Calculated properties

1. lithium calcium copper telluride (Li$_3$CaCuTe$_3$) (R3m, #160): r²SCAN+rVV10 rigidity modulus 23 GPa, modulus of elasticity 58 GPa